Within PET-MAD-S 1.6 (machine-learned potential), a (010)-oriented surface of YAgSi (space group Pnma) (8.3 Å thick film) is found to have a surface energy per unit area of 1.6 J/m2.

Within DFT (r2SCAN), a neutral Na-site vacancy (VNa) (site 1 of 2) in K2Na3AuO4 (space group C2/m) (supercell size: 30 atoms) is found to have a net spin magnetic moment per cell of 1 μ_B and a maximum site-projected spin moment of 0.147 μ_B.

CdCl2-type nickel dioxide was studied in HSE06+D3, where its unit-cell edge length a equals 2.761 Å, its length of lattice vector c equals 13.73 Å, its density ρ equals 4.984 g/cc, its mean nearest-neighbour (NN) spacing equals 1.846 Å and its mean layer spacing equals 4.575 Å.

Within Stillinger-Weber (force field), Cd2ZnS3 (space group Pmn2_1) is found to have a cell volume per atom of 23 Å³/atom.

SrHfIr2Al (space group I-4m2) was studied in hybrid DFT (HSE06), where its density of states within about 0.2 eV of the Fermi energy equals 0.409 states/eV per atom.

A (010)-oriented surface of Sr3Cd2P4 (space group C2/m) (6.4 Å thick film) was studied in r2SCAN+D3(BJ)-ATM (remark: doubtful: the cells may differ in a second way, such as a distortion that only some of them made, so their differences needn't come from the stated change), where its surface energy per unit area equals 1.0 J/m2.

Cl substituting for N in rock-salt HfN (space group Fm-3m) (1 in 27) was studied in PET-OMat-S (machine-learned potential), where its substitution energy equals 4.9 eV.

Within rVV10, a freestanding sheet of ordered PtSe1.5Te0.5 (space group C2/m) (number of layers: 2) is found to have an EA of 4.8 eV.